{"compound": "Ba2SrTi3O9", "space_group": "Cm", "method": "r2SCAN", "electron band mass [m0]": 0.91}
{"compound": "Ge3S5Se", "space_group": "#156", "method": "PET-OMat-S+D3(BJ) (machine-learned potential)", "volume [Å³ per atom]": 20.2}